DFT results

According to DFT (r2SCAN), the (010) facet of monoclinic Sc2Nb2AuAg (space group Cm) (thickness t = 9.1 Å) has a WF of 3.58 eV.